{"compound": "substrate-free ZrO₂ film with a thickness of 6 cation layers, cut parallel to the (011) plane of the polar Pca21 crystal", "system": "c as polar axis, positive polar surface functionalized with OH⁻ and negative one with H⁺, areal density 1 per 38 Å² each", "method": "r2SCAN+rVV10", "remark": "not checked against measurements; sensitive to the arrangement of H; the k-mesh can miss a band edge", "ionization energy I at the face with positive polarization charge [eV]": 6.90, "E_vac − E_VBM at the negative polar surface [eV]": 5.88, "depth of the conduction band minimum below the vacuum level of the positive polar face [eV]": 3.01, "depth of the conduction band minimum below the vacuum level of the negative polar face [eV]": 1.99, "calculated energy gap (counting any surface states) [eV]": 3.89}
{"compound": "substrate-free HfO₂ film with a thickness of 8 cation layers, cut parallel to the (110) plane of the polar Pca21 crystal", "system": "clean slab at +3% equibiaxial strain, polar axis along [001]", "method": "r2SCAN+rVV10", "remark": "not checked against measurements; the k-mesh can miss a band edge", "average ionization potential of the two surfaces [eV]": 6.14, "E_vac − E_CBM averaged over both faces [eV]": 1.69, "calculated energy gap (counting any surface states) [eV]": 4.45}
{"compound": "antipolar Pbca Hf₀.₅Zr₀.₅O₂ (100) slab in vacuum (6 cation layers)", "system": "indexing basis (a, b, c) = (10.0, 5.2, 5.1) Å, interleaved Hf and Zr planes, ε∥ = +3% (biaxial), both faces bare", "method": "HSE06 on r2SCAN+rVV10 geometries", "remark": "not checked against measurements; the k-mesh can miss a band edge", "average ionization potential of the two surfaces [eV]": 8.14, "E_vac − E_CBM averaged over both faces [eV]": 3.14, "calculated energy gap (counting any surface states) [eV]": 4.99}